Calculated properties

thermal atomic layer deposition of Pt on Pt(111) from PtF$_{6}$ and Al(CH$_{3}$)$_{3}$, with PtF$_{6}$ dosed first, doses: 10 Pa for 2 s then 100 Pa for 10 s, with 5 s purges | a mean-field microkinetic model on r2SCAN+rVV10//rev-vdW-DF2 (worse than guessing on published processes) (remark: this model missed its lab check; saturation is unsure, as dense layers rebuild the surface; no growth of Pt, with solid C favoured; that may be false, as this functional puts deposition too far uphill) | net Pt growth per cycle (100 °C) 0.00 atoms/nm² | net Pt growth per cycle (200 °C) 0.00 atoms/nm² | net Pt growth per cycle (300 °C) 0.00 atoms/nm² | net Pt growth per cycle (400 °C) 0.00 atoms/nm²
thermal ALD of PtSi on Si-terminated PtSi(011) (axes b < a < c) from Pt(CH3)3Cp, then SiH3Cl, doses: 10 Pa for 2 s then 100 Pa for 10 s, with 5 s purges | a mean-field microkinetic model on rev-vdW-DF2 (worse than guessing on published processes) (remark: this model missed its lab check; the model has no sink for the precursor's carbon, so any that stays limits growth; saturation is unsure, as dense layers rebuild the surface; no growth of PtSi, with solid C favoured; that may be false, as this functional puts deposition too far uphill) | net Pt growth per cycle (300 °C) 0.0080 atoms/nm² | net Si growth per cycle (300 °C) 0.0080 atoms/nm² | net Pt growth per cycle (400 °C) 0.0083 atoms/nm² | net Si growth per cycle (400 °C) 0.0083 atoms/nm²